## ordered Ga0.25Al0.75As0.25Sb0.75 [P3m1]
DFT (PBEsol) results
formation energy: -0.13 eV atom⁻¹